Calculated properties

amorphous LaAlO3, Zr on Al's site, mean over sites; DFT-HSE06 (remark: this method failed its lab check; a learned potential made the glass); effective correlation energy U for charge state 0: 0.54 eV